We ran PBEsol on HSE06 geometries on zinc at the silicon position in β-silicon carbide (3C polytype, charge 0, spin 1, about C3v symmetry, nucleus: Si with 4 C at 1.84 to 1.90 Å, 3.74 Å from the atom with the most spin, mean of 3 alike) and found that its local spin population from Voronoi analysis is 0.006 electrons.